Calculations on Rb5Ti2F12 (space group P1) with r2SCAN+U yield a net magnetic moment of 0.05 μB/atom.
With r²SCAN, we obtain for Ca4MgSn3 (space group #140) a volume of 28.6 Å³/atom.